## ScGa$_{3}$Al$_{2}$N$_{6}$ (space group P$\bar{4}$m2, No. 115)
B3LYP results
calculated band gap: 4.1 eV

## Ta$_{3}$MoAl$_{2}$C$_{2}$ (space group P3m1, No. 156)
r2SCAN results
electronic density of states near the Fermi level (within about 0.2 eV): 0.324 states/eV per atom